Calculated properties

Formula; Space group; System; Method; Directionally averaged hole effective mass (harmonic mean) [m0]; Average in-plane normal stress (+ tensile, − compressive) [GPa]
WMoTe4; P-3m1; +1.6% biaxial strain in (0001), no Poisson relaxation; rev-vdW-DF2; 1.383; 2.374